Relaxed structures from a DFT study of the reaction Ga(CH3)3(g) → Ga(CH3)2* + CH3* (dissociative adsorption; Ga(CH3)2 goes to the Sb atom and CH3 to the Ga atom) at two bonded surface atoms (bare Ga and bare Sb) on clean GaSb(110)

They can include metastable forms and reference structures, such as a clean host or a free molecule. Learned potentials proposed many of the starting structures, and made any amorphous part.

A slab (C3Ga31H21Sb30), relaxed in r2SCAN+rVV10 with the first 24 atoms held:
85
Lattice="12.9505 0 0 0 12.2098 0 0 0 30" pbc="T T F"
H 2.158 3.586 6
H 6.475 3.586 6
H 10.792 3.586 6
H 2.158 9.691 6
H 6.475 9.691 6
H 10.792 9.691 6
H 0 0.906 6.122
H 4.317 0.906 6.122
H 8.634 0.906 6.122
H 0 7.011 6.122
H 4.317 7.011 6.122
H 8.634 7.011 6.122
Ga 0 0 7.404
Ga 4.317 0 7.404
Ga 8.634 0 7.404
Sb 2.158 4.579 7.404
Sb 6.475 4.579 7.404
Sb 10.792 4.579 7.404
Ga 0 6.105 7.404
Ga 4.317 6.105 7.404
Ga 8.634 6.105 7.404
Sb 2.158 10.684 7.404
Sb 6.475 10.684 7.404
Sb 10.792 10.684 7.404
Ga 2.159 2.97 9.513
Ga 6.474 2.97 9.516
Ga 10.789 2.97 9.518
Ga 2.156 9.078 9.517
Ga 6.481 9.08 9.526
Ga 10.791 9.081 9.523
Sb 4.317 1.446 9.568
Sb 8.633 1.447 9.575
Sb 12.949 1.446 9.581
Sb 8.636 7.55 9.577
Sb 4.318 7.556 9.572
Sb 12.947 7.552 9.572
Sb 2.158 4.483 11.697
Sb 6.475 4.473 11.709
Sb 10.78 4.468 11.715
Ga 4.324 6.013 11.698
Ga 8.626 6.016 11.713
Ga 12.935 5.994 11.687
Sb 2.159 10.58 11.702
Sb 6.484 10.589 11.715
Sb 10.791 10.59 11.713
Ga 0.004 12.118 11.716
Ga 4.322 12.109 11.682
Ga 8.636 12.128 11.712
Sb 4.326 1.407 13.827
Sb 4.332 7.606 13.819
Sb 12.937 7.568 13.811
Sb 0.008 1.441 13.883
Sb 8.63 1.462 13.872
Ga 2.187 2.957 13.879
Ga 6.453 2.987 13.927
Ga 10.801 2.99 13.943
Sb 8.614 7.587 13.853
Ga 2.143 9.104 13.922
Ga 10.781 9.114 13.937
Ga 6.476 9.171 13.982
Ga 4.412 5.641 15.514
Ga 8.649 5.584 15.524
Ga 12.881 5.618 15.53
Ga 0.004 11.642 15.578
Ga 8.616 11.675 15.57
Ga 4.272 11.825 15.77
Sb 2.185 4.406 16.139
Sb 6.499 4.279 16.284
Sb 10.784 4.269 16.306
Sb 2.15 10.305 16.263
Sb 6.453 10.417 16.342
Sb 10.776 10.368 16.294
H 3.065 1.119 16.683
H 4.672 1.779 17.289
C 3.721 1.31 17.535
H 0.32 1.551 17.451
H 3.797 0.476 18.233
Ga 2.431 2.671 18.388
C 0.633 1.855 18.457
H 12.822 2.534 18.844
H 0.65 0.962 19.088
H 4.171 4.276 19.371
C 3.232 3.855 19.734
H 2.56 4.673 19.995
H 3.445 3.287 20.643

A slab (C3Ga31H21Sb30), relaxed in r2SCAN+rVV10 with the first 24 atoms held:
85
Lattice="12.9505 0 0 0 12.2098 0 0 0 30" pbc="T T F"
H 2.158 3.586 6
H 6.475 3.586 6
H 10.792 3.586 6
H 2.158 9.691 6
H 6.475 9.691 6
H 10.792 9.691 6
H 0 0.906 6.122
H 4.317 0.906 6.122
H 8.634 0.906 6.122
H 0 7.011 6.122
H 4.317 7.011 6.122
H 8.634 7.011 6.122
Ga 0 0 7.404
Ga 4.317 0 7.404
Ga 8.634 0 7.404
Sb 2.158 4.579 7.404
Sb 6.475 4.579 7.404
Sb 10.792 4.579 7.404
Ga 0 6.105 7.404
Ga 4.317 6.105 7.404
Ga 8.634 6.105 7.404
Sb 2.158 10.684 7.404
Sb 6.475 10.684 7.404
Sb 10.792 10.684 7.404
Ga 2.157 2.97 9.515
Ga 6.475 2.973 9.521
Ga 10.791 2.974 9.522
Ga 2.158 9.079 9.522
Ga 6.477 9.076 9.518
Ga 10.793 9.077 9.519
Sb 4.317 1.446 9.574
Sb 8.633 1.446 9.575
Sb 12.949 1.446 9.575
Sb 0.001 7.552 9.575
Sb 4.317 7.554 9.572
Sb 8.635 7.552 9.574
Sb 2.16 4.486 11.696
Sb 6.477 4.482 11.709
Sb 10.791 4.485 11.709
Ga -0.001 6.018 11.708
Ga 4.32 6.017 11.699
Ga 8.633 6.018 11.706
Sb 2.156 10.58 11.716
Sb 6.477 10.573 11.712
Sb 10.788 10.578 11.711
Ga 4.322 12.105 11.695
Ga 8.632 12.114 11.704
Ga 12.946 12.113 11.702
Sb 4.344 1.451 13.834
Sb 8.64 1.465 13.844
Sb 12.945 1.471 13.838
Sb 4.307 7.558 13.846
Ga 2.181 2.966 13.881
Ga 6.487 3.011 13.935
Ga 10.789 3.016 13.937
Sb 8.627 7.564 13.859
Sb 12.947 7.568 13.855
Ga 6.465 9.101 13.944
Ga 10.788 9.106 13.941
Ga 2.157 9.111 13.951
Ga 8.61 5.567 15.547
Ga 4.329 11.676 15.53
Ga 8.639 11.676 15.526
Ga 12.946 11.688 15.521
Ga 4.297 5.592 15.578
Ga 12.926 5.576 15.552
Sb 2.133 4.226 16.227
Sb 6.456 4.263 16.291
Sb 10.77 4.273 16.295
Sb 2.156 10.416 16.288
Sb 6.484 10.385 16.291
Sb 10.797 10.387 16.287
H 4.115 7.88 17.082
H 0.753 7.503 17.295
C 4.201 7.365 18.043
H 5.16 6.847 18.096
C 0.832 7.037 18.283
H 0.052 6.281 18.405
Ga 2.633 6.288 18.602
H 4.243 8.171 18.788
H 0.627 7.833 19.007
H 3.812 4.283 19.687
C 2.929 4.876 19.929
H 2.072 4.209 20.014
H 3.099 5.336 20.908

A slab (C3Ga31H21Sb30), relaxed in r2SCAN+rVV10 with the first 24 atoms held:
85
Lattice="12.9505 0 0 0 12.2098 0 0 0 30" pbc="T T F"
H 2.158 3.586 6
H 6.475 3.586 6
H 10.792 3.586 6
H 2.158 9.691 6
H 6.475 9.691 6
H 10.792 9.691 6
H 0 0.906 6.122
H 4.317 0.906 6.122
H 8.634 0.906 6.122
H 0 7.011 6.122
H 4.317 7.011 6.122
H 8.634 7.011 6.122
Ga 0 0 7.404
Ga 4.317 0 7.404
Ga 8.634 0 7.404
Sb 2.158 4.579 7.404
Sb 6.475 4.579 7.404
Sb 10.792 4.579 7.404
Ga 0 6.105 7.404
Ga 4.317 6.105 7.404
Ga 8.634 6.105 7.404
Sb 2.158 10.684 7.404
Sb 6.475 10.684 7.404
Sb 10.792 10.684 7.404
Ga 2.161 2.97 9.513
Ga 6.478 2.974 9.522
Ga 10.792 2.974 9.518
Ga 2.155 9.076 9.519
Ga 6.473 9.076 9.517
Ga 10.792 9.073 9.515
Sb 0.001 1.447 9.573
Sb 4.32 1.444 9.576
Sb 8.636 1.444 9.575
Sb 12.949 7.55 9.58
Sb 4.314 7.553 9.576
Sb 8.631 7.554 9.574
Sb 2.154 4.5 11.684
Sb 6.478 4.494 11.705
Sb 10.789 4.489 11.698
Ga 4.321 6.026 11.717
Ga 8.638 6.027 11.712
Ga 12.943 6.024 11.719
Sb 2.16 10.572 11.716
Sb 6.481 10.573 11.711
Sb 10.794 10.561 11.714
Ga 4.32 12.106 11.701
Ga 8.638 12.104 11.698
Ga 12.945 12.096 11.685
Sb 4.307 1.482 13.826
Sb 8.621 1.471 13.823
Sb 12.895 1.454 13.814
Ga 2.103 2.955 13.836
Ga 6.47 3.015 13.92
Ga 10.764 3.028 13.921
Sb 0.025 7.506 13.893
Sb 4.325 7.578 13.871
Sb 8.661 7.56 13.878
Ga 6.496 9.101 13.941
Ga 10.838 9.085 13.947
Ga 2.141 9.101 13.95
Ga 4.383 5.558 15.53
Ga 4.326 11.706 15.51
Ga 8.618 11.697 15.512
Ga 12.932 11.698 15.521
Ga 8.697 5.544 15.554
Ga -0.001 5.778 15.894
Sb 2.235 4.191 16.182
Sb 10.833 4.217 16.278
Sb 6.524 4.261 16.286
Sb 2.16 10.444 16.269
Sb 6.47 10.402 16.28
Sb 10.775 10.414 16.276
H 11.767 7.377 17.124
H 0.401 8.148 17.299
C 12.772 7.258 17.542
H 3.109 7.503 17.606
Ga 1.305 5.82 18.288
C 2.882 6.954 18.522
H 12.563 7.254 18.622
H 3.745 6.347 18.803
H 12.589 4.022 19.039
H 2.706 7.689 19.312
C 0.443 4.577 19.521
H 1.178 3.866 19.9
H 0.024 5.127 20.367
